Simulation summary

HfF3 adsorbed on Si-terminated HfSi(210) (axes b < c < a) was studied in RPBE//rev-vdW-DF2 (remark: the same calculation in rev-vdW-DF2 missed its lab check), where its ΔE_ads (negative for stable adsorption) equals -2.37 eV and its E_f [reference phases: Hf(s), HF(g), H2(g)] equals -5.77 eV.
Within r2SCAN+rVV10, hydroxylated monoclinic HfO2(-111) with 2.3 terminal OH, 2.3 bridging OH and 2.3 H2O per nm², with AsH3 adsorbed (molecular adsorption, coverage 0.76 nm⁻²) is found to have a length of the shortest adsorbate-to-surface As-Hf bond of 3.01 Å and a largest change in arsenic-hydrogen bond length on adsorption of -0.011 Å.
a ZrSSe (Se-Zr-S from the bottom) on PtSe2 bilayer sliding from AbC AbC to AbC BcA stacking (atomic planes listed from the bottom, A/B/C for anions, layers strained to share one in-plane unit cell) was studied in optB86b-vdW (remark: not checked against measurements), where its a equals 3.709 Å, its change in the electrostatic potential offset (upper vacuum plateau minus lower) equals 4.6 mV and its magnitude of ΔP_2D/2 on switching (out-of-plane dipole per unit area) equals 0.021 pC/m.
A W_{i} center in Al3InP4 [P-43m] (alloy with ordered site occupancies) was studied in HSE06 (remark: a lower state may be missing; spin-orbit coupling matters here, and is left out; less sure for a partly filled d or f shell; the host's gap may be too narrow; this method missed its lab check), where its double donor level (2+/+) above Ev equals 0.77 eV, its double donor level (2+/+) below Ec equals 1.63 eV, its donor level (+/0) above Ev equals 1.33 eV and its donor level (+/0) below Ec equals 1.07 eV.
Within ωB97M-V/SMD//B3LYP-D4 with no outer waters, aqueous-phase [Mo(C6H5O7)(H2O)3] (octahedral, quartet, ligand bound by 1 alcohol O and 2 carboxyl O, protonated at carboxyl O; ligand, in any protonation state: citrate) is found to have a WBI for Mo–O (ligand alcohol donor) of 0.57, a ligand carboxyl O–Mo Wiberg bond order of 0.47, a smallest Wiberg bond order among the Mo–OH2 bonds of 0.28 and a highest Wiberg bond index (WBI) between Mo and a coordinated water molecule of 0.30.
Within ωB97M-V/SMD//B3LYP-D4, the aqueous cleavage of the Ge-O bond of Ge(OH)F2-OSiH3 (a cluster model of SiGe's oxide) by HF with H3O⁺ (3 further explicit waters, etchant at 1 mol/L, its parts already together, an alternative to the lowest path found, associative path) (remark: this method missed its lab check; rough, as a constrained structure stands in for a saddle) is found to have a Gibbs energy of activation at 25 °C taken as the largest increase from the reactants or any preceding minimum of 53.9 kJ/mol.
Within HSE06 on r2SCAN geometries, an O atom (bonded to 2 In and 2 Zn; 3.72 Å from the defect) at interstitial H (charge +1; as a hydroxyl; nearest metals Zn at 2.3 Å, Zn at 2.3 Å, In at 2.5 Å, In at 2.6 Å and In at 2.7 Å) in amorphous oxide of In and Zn in the atomic ratio 5:1 (remark: such values missed their lab check; a learned potential made the glass) is found to have a ¹⁷O quadrupolar coupling constant C_Q of 1.66 MHz.
Within HSE06 ΔSCF on r2SCAN+rVV10 geometries, a surface Si atom (bonded to 4 O, and to O of the adsorbate; 1.5 Å below the adsorbate-free surface's top heavy atom) beside intact adsorbed SiPh(OMe)3 on SiO2 (amorphous, dried, strained and exposed Si, free OH: 1.4/nm²) (adsorbate coverage of 0.69 per nm²) (remark: its lab check passed, but had no case like this; one small patch, and a learned potential made the glass; the surface is metastable, as it has a lower form; at best metastable, as a reacted form is lower) is found to have a Si 2p3/2 BE (vs. E_vac of the adsorbate-free surface, one-point calibration to experiment) of 109.50 eV and a binding energy offset of the silicon 2p3/2 photoemission peak from the substrate's own peak of 0.65 eV.
Within PBEsol on HSE06 geometries, Co on Hf's site in HfSiO4 [I41/amd] (charge -3, spin 1, about C2v symmetry) is found to have a net unpaired spin on all cobalt atoms combined of 1.99 electrons, a net unpaired spin on all hafnium atoms combined of -0.06 electrons, a net unpaired spin on all oxygen atoms combined of 0.08 electrons and a net unpaired spin on all silicon atoms combined of -0.01 electrons.
The ligand transfer F* + GaCl3 → Cl* + GaFCl2, which hands Cl to a top In atom (originally bonded to 6 F) on InF3(01-12) (1.17 nm² cell) was studied in transition-state theory on HSE06-D3(BJ)//r2SCAN+rVV10 (remark: r2SCAN+rVV10 missed its lab check on barriers; a higher saddle may lie on the way; the products lie above the transition state), where its log10 k (k in s⁻¹) at 150 °C, starting from the adsorbed state equals 1.7, its log10 k (k in s⁻¹) at 250 °C, starting from the adsorbed state equals 3.6 and its log10 k (k in s⁻¹) at 350 °C, starting from the adsorbed state equals 4.9.
A Mo_{Cd} center in zinc blende cadmium(II) telluride (μ_tot(q = +2) = 2 μB, μ_tot(q = +1) = 3 μB) was studied in HISS (remark: such values missed their lab check), where its Franck–Condon shift dFC in charge state +2, from the geometry of charge state +1 equals 0.39 eV, its Huang–Rhys factor in charge state +2, starting from the geometry of charge state +1 equals 43, its effective vibrational quantum ħΩ at charge +2 along the generalized coordinate Q between charge states +2 and +1 equals 9 meV, its Franck–Condon shift dFC in charge state +1, from the geometry of charge state +2 equals 0.41 eV, its Huang–Rhys factor in charge state +1, starting from the geometry of charge state +2 equals 42 and its effective vibrational quantum ħΩ at charge +1 along the generalized coordinate Q between charge states +2 and +1 equals 9 meV.
An O atom (bonded to 3 In and 1 Zn; 2.74 Å from the defect) at an O vacancy (charge 0; the missing O was bonded to 2 In, 1 Ga and 1 Zn; nearest metals Zn at 1.6 Å, Ga at 1.7 Å, In at 2.4 Å, In at 2.6 Å and In at 3.5 Å) in a-In–Ga–Zn–O with cation ratio In:Ga:Zn = 2:3:1 was studied in r2SCAN (remark: such values missed their lab check; a learned potential made the glass), where its ¹⁷O quadrupolar coupling constant C_Q equals -4.65 MHz and its EFG asymmetry parameter η equals 0.49.
Within r2SCAN, a Ga atom (bonded to 5 O; 3.74 Å from the defect) at interstitial H (charge +1; as a hydroxyl; nearest metals In at 2.5 Å, In at 2.5 Å, In at 2.8 Å, In at 3.0 Å and In at 3.1 Å) in amorphous oxide of In and Ga in the atomic ratio 2:1 (remark: such values missed their lab check; a learned potential made the glass) is found to have a gallium-71 quadrupolar coupling C_Q of 7.8 MHz and an EFG asymmetry parameter η of 0.41.
Mn solute in divanadium nitride [P-31m] (rich limits from the elemental reference phases or the onset of spontaneous vacancy formation, neglecting secondary compound phases) was studied in optB86b-vdW on r2SCAN geometries (remark: not checked against measurements; this route is in doubt), where its equilibrium activation energy for diffusion by the interstitial mechanism, relative to its most stable site (V-rich limit) equals 3.63 eV and its equilibrium activation energy for diffusion by the interstitial mechanism, relative to its most stable site (N-rich limit) equals 5.27 eV.
Within r2SCAN with HSE06 band edges, a Cr_{Al} center in AlGa3P4 [P-43m] (alloy with ordered site occupancies) (remark: this method missed its lab check) is found to have a maximum stable charge state of 1 e.
The (Ga_{As} + Ga_{As}) complex in zinc blende gallium monoarsenide (charge -1, spin 1/2, about C1 symmetry, nucleus: Ga with 4 Ga at 2.37 to 2.53 Å, part of the defect, 3.59 Å from the atom with the most spin) was studied in PBEsol on HSE06 geometries (remark: sensitive to the k-mesh), where its N↑ − N↓ in the atom's Voronoi cell equals 0.021 electrons.